Calculated properties

Formula, Space group, System, Theory, Remark, Result
Se5Te, "C2, no. 5", "C2-ordered, unlike-pair fraction 17%", RPBE+D3, doubtful: it includes the strain energy of another functional's geometry, energy relative to the C2 order with 33% unlike pairs 3.243 meV/atom
AlBiGaInSb4, "Aem2, no. 39", "biaxial ε∥ = -3%, (100) plane", MS2, -, density of states within about 0.4 eV of the Fermi level 0.268 states/eV per atom